crystal; system; method; remark; result
a-InGaZnO4 obtained at a quenching rate of 3 K ps⁻¹; "In atom (bonded to 6 O; 3.29 Å from the defect) at interstitial H (charge +1; as a hydroxyl; nearest metals Zn at 2.4 Å, Zn at 2.5 Å, In at 2.6 Å, Ga at 2.9 Å and In at 3.0 Å)"; LAK on r²SCAN geometries; "such values missed their lab check, which had only other elements; a learned potential made the glass; includes a lasting rearrangement of the glass"; C_Q (e²qQ/h) of ¹¹⁵In 128 MHz
amorphous SiO2 with 4.1 OH/nm²; "RuO4 adsorbed on a full inhibitor layer of pivalic acid (bound by tBuCOOH + OH* → C5H9O2* + H2O; 2.8 per nm²), less one molecule per cell,, 1.45 nm² cell"; transition-state theory on HSE06-D3(BJ)//r²SCAN+rVV10; "not checked against measurements; one patch of a glass that a learned potential made; the slab has a lower form; with estimated vibrations"; "activation energy of non-dissociative desorption at 250 °C (Arrhenius) 0.49 eV; log10(k_des/s⁻¹) for molecular desorption at 150 °C 9.6; log10(k_des/s⁻¹) for molecular desorption at 250 °C 10.7; log10(k_des/s⁻¹) for molecular desorption at 350 °C 11.5"